Simulation summary

DFT-PBE gives rock-salt YBi [Fm-3m] an average DOS within approximately ±0.2 eV of the Fermi level of 0.149 states/eV per atom, an isotropic shear modulus μ (Hill approximation) of 31.15 GPa, a VRH-averaged elastic modulus E of 78.53 GPa, a second-order elastic constant C11 of 130.5 GPa, a second-order elastic constant C12 of 16.69 GPa and a second-order elastic constant C44 of 20.32 GPa.